monoclinic Mn₃FeBC₃ (Pm) by MACE-MPA-0 (machine-learned potential) (remark: doubtful: the cell and its end members may not have kept one structure) → enthalpy of mixing ΔH_mix from the Pm end members Mn₃FeB₄ and Mn₃FeC₄ 17.85 meV per atom